Calculated properties

Calculations on tricarbonyl(trimethylenemethane)ruthenium adsorbed on a full inhibitor layer of aniline (bound by aniline → aniline*; 3.3 per nm²) on a-HfO2 surface covered with fluorine at 6.7 atoms/nm² (simulation cell cross-section 1.19 nm²) with r2SCAN+rVV10 (remark: one patch of a glass that a learned potential made; the slab has a lower form) yield a minimum H(molecule)–F(surface) distance of 2.36 angstrom, a vertical position of the precursor's Ru atom relative to the topmost non-hydrogen atom of the unperturbed layer, positive above of 2.0 angstrom and a net molecular charge in the adsorbed state (Bader partitioning) of -0.01 e.